rhombohedral Cu3TeS3Cl (R3m, #160), biaxially strained by +1% in the (11-20) plane, cell otherwise fixed | DFT (PBE) (remark: doubtful) | hole conductivity effective mass (directional harmonic mean) 0.982 m0
tetragonal tungsten triselenide (P4/ncc, #130), ε_biax = -1% in the (001) plane | GFN1-xTB (tight binding) | hole conductivity effective mass (directional harmonic mean) 1.152 m0 | elastic strain energy 1.621 meV/atom | mean in-plane stress σ_∥ (positive = tensile) -0.968 GPa
ZrO2 (P42/nmc), +1% uniaxial strain along [001] | PW91 (remark: doubtful) | hole conductivity effective mass (directional harmonic mean) 1.249 m0
hexagonal Ge3Si3N8 (P-6, #174) | DFT (PBEsol) (remark: doubtful) | hole conductivity effective mass (directional harmonic mean) 1.686 m0
trigonal Sn2CdS3 (P-3m1, #164) | DFT (PBE) (remark: doubtful: the gap is so narrow that the bands may be inverted) | hole conductivity effective mass (directional harmonic mean) 0.357 m0
InAlP2 (R3m) | DFT (r2SCAN) | hole conductivity effective mass (directional harmonic mean) 0.296 m0
monoclinic Cu2PbO2 (C2/c, #15), applied [001]–[010] shear of +2.25% | mBJ | hole conductivity effective mass (directional harmonic mean) 2.305 m0
cubic sodium oxide (Pn-3m, #224), in the Ag2O lattice | DFT (PBEsol) (remark: doubtful) | hole conductivity effective mass (directional harmonic mean) 0.779 m0